Calculated properties

## Ca5B3O9F (Cm), +6.75% shear strain between [100] and [010]
HSE results
photon energy at which the absorption coefficient reaches 10 μm⁻¹: 7.883 eV
reflectivity R(λ = 589 nm): 5.898 %
RI at 589 nm: 1.641
extinction coefficient k at 589 nm: 0.000
RI at 193 nm: 1.851
extinction coefficient k at 193 nm: 0.002

## coesite (SiO$_{2}$), -2% biaxial strain in the (100) plane
r²SCAN results
photon energy at which the absorption coefficient reaches 10 μm⁻¹: 8.488 eV
reflectivity R(λ = 589 nm): 5.246 %
RI at 589 nm: 1.594
extinction coefficient k at 589 nm: 0.000
RI at 193 nm: 1.731
extinction coefficient k at 193 nm: 0.000
lab value: unstrained SiO2 (coesite, monoclinic, C2/c): refractive index = 1.599 (at 589 nm)

## PbGe2SSe2 (Imm2), at 4 GPa
LAK results
photon energy at which the absorption coefficient reaches 10 μm⁻¹: 1.534 eV
reflectivity R(λ = 589 nm): 46.68 %
RI at 589 nm: 4.650
extinction coefficient k at 589 nm: 1.720
RI at 193 nm: 1.105
extinction coefficient k at 193 nm: 2.012

## Zn$_{8}$S$_{5}$Se$_{2}$Te (P3m1, no. 156), +1.5% biaxial strain in the (0001) plane
GGA-PBEsol results
photon energy at which the absorption coefficient reaches 10 μm⁻¹: 2.929 eV
reflectivity R(λ = 589 nm): 24.32 %
RI at 589 nm: 2.937
extinction coefficient k at 589 nm: 0.153
RI at 193 nm: 1.980
extinction coefficient k at 193 nm: 2.157

## ZnHF (Pmn2$_{1}$, no. 31), on the lattice of MgHF
HSE results
photon energy at which the absorption coefficient reaches 10 μm⁻¹: 4.544 eV
reflectivity R(λ = 589 nm): 9.246 %
RI at 589 nm: 1.874
extinction coefficient k at 589 nm: 0.000
RI at 193 nm: 1.388
extinction coefficient k at 193 nm: 0.712

## PtSn$_{2}$HfS$_{8}$ (P3m1, no. 156)
r²SCAN results
photon energy at which the absorption coefficient reaches 10 μm⁻¹: 2.030 eV
reflectivity R(λ = 589 nm): 34.25 %
RI at 589 nm: 3.716
extinction coefficient k at 589 nm: 0.606
RI at 193 nm: 2.408
extinction coefficient k at 193 nm: 1.698

## Bi$_{2}$CuAuO$_{2}$S$_{2}$ (P$\bar{4}$m2, no. 115)
revTPSS results
photon energy at which the absorption coefficient reaches 10 μm⁻¹: 1.404 eV
reflectivity R(λ = 589 nm): 34.77 %
RI at 589 nm: 3.470
extinction coefficient k at 589 nm: 1.138
RI at 193 nm: 2.010
extinction coefficient k at 193 nm: 2.429

## Zr$_{2}$Ti$_{2}$S$_{7}$Se (P3m1, no. 156), on the lattice of Hf2Zr2S7Se
rev-vdW-DF2 results
photon energy at which the absorption coefficient reaches 10 μm⁻¹: 1.224 eV
reflectivity R(λ = 589 nm): 43.13 %
RI at 589 nm: 3.346
extinction coefficient k at 589 nm: 2.155
RI at 193 nm: 1.371
extinction coefficient k at 193 nm: 1.712

## Ga$_{2}$SiO$_{5}$ (Cmcm, no. 63)
r²SCAN results
photon energy at which the absorption coefficient reaches 10 μm⁻¹: 5.455 eV
reflectivity R(λ = 589 nm): 8.861 %
RI at 589 nm: 1.848
extinction coefficient k at 589 nm: 0.000
RI at 193 nm: 2.136
extinction coefficient k at 193 nm: 0.291

## perovskite TiCdO$_{3}$ (Pnma, no. 62), +1.6% uniaxial strain along [001], other dimensions held
GGA-PBEsol results
photon energy at which the absorption coefficient reaches 10 μm⁻¹: 2.544 eV
reflectivity R(λ = 589 nm): 27.26 %
RI at 589 nm: 3.185
extinction coefficient k at 589 nm: 0.001
RI at 193 nm: 1.929
extinction coefficient k at 193 nm: 1.284

## Pb$_{3}$MgS$_{3}$Se (R3m, no. 160), +4.5% biaxial strain in the (0001) plane
GGA-PBEsol results
photon energy at which the absorption coefficient reaches 10 μm⁻¹: 1.770 eV
reflectivity R(λ = 589 nm): 47.20 %
RI at 589 nm: 5.249
extinction coefficient k at 589 nm: 0.846
RI at 193 nm: 1.243
extinction coefficient k at 193 nm: 1.595

## ordered Hf$_{0.25}$Zr$_{0.75}$O$_{2}$ (I$\bar{4}$2m, no. 121), +1.5% biaxial strain in the (100) plane
r²SCAN results
photon energy at which the absorption coefficient reaches 10 μm⁻¹: 5.035 eV
reflectivity R(λ = 589 nm): 15.13 %
RI at 589 nm: 2.273
extinction coefficient k at 589 nm: 0.000
RI at 193 nm: 2.991
extinction coefficient k at 193 nm: 1.027

## PdGeTe$_{3}$ (C2/m, no. 12)
MVS results
photon energy at which the absorption coefficient reaches 10 μm⁻¹: 1.545 eV
reflectivity R(λ = 589 nm): 45.47 %
RI at 589 nm: 3.863
extinction coefficient k at 589 nm: 2.165
RI at 193 nm: 1.773
extinction coefficient k at 193 nm: 1.851

## Al$_{2}$Ga$_{2}$ZnMgO$_{8}$ (Imm2, no. 44), -1.5% biaxial strain in the (001) plane
GW (G₀W₀@r2SCAN) results
photon energy at which the absorption coefficient reaches 10 μm⁻¹: 6.981 eV
reflectivity R(λ = 589 nm): 6.947 %
RI at 589 nm: 1.716
extinction coefficient k at 589 nm: 0.000
RI at 193 nm: 1.990
extinction coefficient k at 193 nm: 0.068

## AgC$_{4}$P$_{3}$ (Ima2, no. 46)
B1WC results
photon energy at which the absorption coefficient reaches 10 μm⁻¹: 1.106 eV
reflectivity R(λ = 589 nm): 37.01 %
RI at 589 nm: 2.265
extinction coefficient k at 589 nm: 1.930
RI at 193 nm: 1.103
extinction coefficient k at 193 nm: 0.889

## TiAu$_{2}$K$_{2}$Se$_{4}$ (C222, no. 21), on the lattice of K2Ag2TiSe4
B3PW91 results
photon energy at which the absorption coefficient reaches 10 μm⁻¹: 2.903 eV
reflectivity R(λ = 589 nm): 21.18 %
RI at 589 nm: 2.705
extinction coefficient k at 589 nm: 0.000
RI at 193 nm: 1.996
extinction coefficient k at 193 nm: 1.222